| formula | space group | case | theory | remark | result | observed |
|---|---|---|---|---|---|---|
| orthorhombic chromium monoboride | - | under +4.5% shear between [001] and [100] | DFT-HSE06 | - | calculated Eg 0.00 eV | unstrained CrB (orthorhombic, Bf type, Cmcm): band gap 0 eV (metallic, no gap) |
| VPtS3Se | Pm | - | r2SCAN+rVV10 | - | enthalpy of formation -0.72 eV atom⁻¹ | - |
| ScTaZn4 | P63mc | - | DFT-PBEsol | - | calculated Eg 0.00 eV | - |
| BaLiSeF | P4/nmm | - | SevenNet-0 (machine-learned potential) | - | c44 23.72 GPa; ν_VRH 0.290; speed of sound (longitudinal, polycrystalline) 3.925 km/s; transverse acoustic velocity vT in polycrystalline form 2.134 km/s; ΘD (elastic) 252.5 K | - |
| Sr3Li2Zn2As4 | P-3m1 | - | DFT-HSE06 | doubtful: it includes the strain energy of another functional's geometry | enthalpy of formation -0.98 eV atom⁻¹ | - |
| La3Y2LuO9 | P3m1 | -2.25% biaxial strain in the (10-10) plane | DFT-HSE06 | - | calculated minimum direct energy gap 4.926 eV | - |
| TeSe | P1 | - | AM05 | - | bulk modulus 24 GPa | - |
| In2CoNiSn2 | R3m | - | BEEF-vdW | - | enthalpy of formation -0.05 eV atom⁻¹ | - |
| MgBeZn2Se4 | I-42m | - | DFT (LDA) | - | electron effective mass 0.14 m_e | - |
| W2FeB2 | P4/mbm | [001] axis strained uniaxially by +1.5% | PBEsol+DMFT | - | maximum long-time d-shell magnetic moment in the paramagnetic phase 1.341 μB; largest instantaneous d-shell magnetic moment 2.053 μB | - |
| Na2UF8 | I4/mmm | +3.6% biaxial strain in the (001) plane | PBEsol+SOC | - | V/N 15.7 Å³/atom | - |
| Pb3SnSe2Te2 | P4/mmm | [110] axis strained uniaxially by +0.75% | MS1 | - | strain energy Es 0.598 meV/atom; longitudinal stress in uniaxial tension (+) or compression (−) 0.875 GPa | - |